Simulation summary

At the r2SCAN level, AlCuCo (F-43m) shows an electronic density of states near the Fermi level (within about 0.2 eV) of 1.222 states/eV per atom, a mean magnitude of the group velocity on the Fermi surface of 2.632 10⁵ m/s, a spin polarisation of the electronic states near the Fermi level of -67.03 % and a largest on-site spin moment of 1.607 μB.